Computed values

Task: estimate the transition-state theory on optB88-vdW//r2SCAN+rVV10 result for the reaction O-[C4H12NSi]* + HfCp(OMe)3 → O-Hf(C5H5)(OMe)2* + [C4H12NSi]OMe (HfCp(OMe)3 = (cyclopentadienyl)trimethoxohafnium) at a full inhibitor layer of bis(dimethylamino)dimethylsilane (bound by SiMe2(NMe2)2 + H* → SiC4H12N* + C2H7N; 1.7 per nm²) on a-HfO2 with a surface OH coverage of 6.7 per nm² (1.19 nm² cell, gas at 10 Pa) (remark: not checked against measurements; a higher saddle may lie on the way; no saddle was found; one patch of a glass that a learned potential made; the products lie above the transition state; with estimated vibrations).
Answer: log10 of the reactive uptake coefficient at 250 °C -8.7

Q: What does transition-state theory on r2SCAN+rVV10 give for the reaction HfCp2Me2 → Hf(C5H5)Me2* + C5H5* (HfCp2Me2 = bis(cyclopentadienyl)dimethylhafnium) at a full inhibitor layer of 3-hexyne (bound by hexyne → C6H9* + ½ H2; 3.2 per nm²) on bare Ru(0001) (1.57 nm² cell, gas at 10 Pa) (remark: not checked against measurements; from a constrained structure, not a true saddle; the final products' energy is unknown; with estimated vibrations)?
A: The log10 of the site-normalized net reaction rate in s⁻¹ at 150 °C, with competing channels neglected is -42.4, the log10 of the site-normalized net reaction rate in s⁻¹ at 250 °C, with competing channels neglected is -35.0 and the log10 of the site-normalized net reaction rate in s⁻¹ at 350 °C, with competing channels neglected is -29.9.

Task: estimate the transition-state theory on r2SCAN+rVV10 result for (ethylcyclopentadienyl)(pyrrolyl)ruthenium adsorbed on a full inhibitor layer of bis(dimethylamino)dimethylsilane (bound by SiMe2(NMe2)2 → SiC4H12N* + C2H6N*; 1.1 per nm²), less one molecule per cell, on pristine (100) surface of TiN (1.78 nm² cell, gas at 10 Pa) (remark: not checked against measurements; with estimated vibrations).
Answer: log10 of the fractional coverage of physisorbed or chemisorbed intact molecules in equilibrium with the gas at 250 °C, not counting reactions 0.0

Task: estimate the transition-state theory on r2SCAN+rVV10 result for tris(dimethylamino)silane adsorbed on a full inhibitor layer of aniline (bound by aniline → C6H6N* + ½ H2; 2.7 per nm²), less one molecule per cell, on bare W(110) (1.48 nm² cell) (remark: not checked against measurements; with estimated vibrations).
Answer: Arrhenius E_a for molecular desorption at 250 °C 1.00 eV, log10(ν_des / s⁻¹) for desorption of the intact molecule at 250 °C 18.3, log10 of the rate constant for non-dissociative desorption in s⁻¹ at 150 °C 6.5, log10 of the rate constant for non-dissociative desorption in s⁻¹ at 250 °C 8.7 and log10 of the rate constant for non-dissociative desorption in s⁻¹ at 350 °C 10.3

Q: What does optB88-vdW//r2SCAN+rVV10 give for the reaction O-H* + Ru(EtCp)2 → O-Ru(EtCp)* + EtCpH (Ru(EtCp)2 = bis(ethylcyclopentadienyl)ruthenium) at a full inhibitor layer of phenylphosphonic acid (bound by PhPO3H2 + OH* → PC6H6O3* + H2O; 3.4 per nm²), less one molecule per cell, on amorphous SiO2 with 4.1 OH per nm² (1.45 nm² cell) (remark: not checked against measurements; from a constrained structure, not a true saddle; one patch of a glass that a learned potential made; the slab has a lower form)?
A: The transition-state energy relative to the separated reactants is 1.13 eV and the ΔE‡ (from the adsorbed state) is 2.28 eV.

Task: estimate the rev-vdW-DF2//r2SCAN+rVV10 result for Si2Cl6 adsorbed on a full inhibitor layer of aniline (bound by aniline → C6H6N* + ½ H2; 5.4 per nm²), less one molecule per cell, on Cu(111) (clean surface) (1.48 nm² cell) (remark: not checked against measurements).
Answer: non-dissociative adsorption energy (negative if bound) -0.31 eV

Task: estimate the r2SCAN+rVV10 result for the reaction MoCl5 → MoCl4* + Cl* at a full inhibitor layer of octylphosphonic acid (bound by OctPO3H2 → OctPO3H2*; 4.5 per nm²) on amorphous Al2O3 with 7.2 OH per nm² (1.11 nm² cell) (remark: not checked against measurements; from a constrained structure, not a true saddle; one patch of a glass that a learned potential made; the reference layer relaxed to a lower form; the slab has a lower form).
Answer: transition-state energy relative to the separated reactants 4.18 eV, ΔE‡ (from the adsorbed state) 4.76 eV and change in transition-state energy on inhibition, inhibited minus uninhibited, most favourable site on each surface 5.94 eV